DFT results

BiInF6 (P3) was studied in GGA-PBEsol (remark: doubtful: it relaxed to a cell whose proportions differ from the given one's by over 8%), where its directional harmonic mean hole mass ⟨1/mh*⟩⁻¹ equals 4.546 m0 and its E − E(R-3 ordering) equals 2.217 meV per atom. SbInO3 (Pnma) was studied in MS-PBEl, where its directional harmonic mean hole mass ⟨1/mh*⟩⁻¹ equals 2.086 m0 and its median ħω of optical transitions equals 6.189 eV. In2Al4As5Sb (P3m1) was studied in rSCAN, where its volume equals 26 Å³/atom. C4H9NO2Se (P-1) was studied in HSE06+D3, where its crystallographic density Dx equals 1.972 g/cm³, its mean nearest-neighbor separation equals 1.152 Å, its a-axis lattice constant equals 5.198 Å, its b equals 5.463 Å, its length of lattice vector c equals 11.61 Å and its mean radius of the first coordination shell around the selenium site equals 1.468 Å. In3S4 (Cmmm) (-2% [010] uniaxial strain) was studied in BEEF-vdW, where its density of states within about 0.2 eV of the Fermi energy equals 0.147 states/eV per atom and its uniaxial stress (tension positive) equals -1.869 GPa. AgPb2GaS4 (Pmn21) was studied in PET-MAD-S 1.6 (machine-learned potential), where its ΔEf equals -0.6 eV per atom. La2S2HF (Pmmn) was studied in HSE, where its crystallographic density Dx equals 5.339 g/cm³ and its mean nearest-neighbor separation equals 2.552 Å. Within GGA-PBEsol, Sn3SeTe2 (I4/mmm) (at the lattice parameters of Pb3SeTe2) (remark: without LO-TO splitting) is found to have a top zone-centre optical mode of 95 1/cm. Within MS-PBEl, VMo2S4 (C2/m) is found to have a density of states within about 0.2 eV of the Fermi energy of 0.322 states/eV per atom, a spin polarisation in the vicinity of the Fermi level of 26.89 % and a maximum site-projected spin moment of 2.260 μB. Ag3SO4F (P-43m) (-3.6% biaxial strain in the (001) plane) was studied in DFT-LDA, where its theoretical minimum vertical band gap equals 1.547 eV. Within SOGGA11, C14H8CuN6O2 (P-1) (under 3 GPa pressure) is found to have a maximum site-projected spin moment of 0.491 μB. TaV7 (I4/mmm) (under 4 GPa pressure) was studied in GGA-PBEsol, where its density of states within about 0.2 eV of the Fermi energy equals 1.660 states/eV per atom.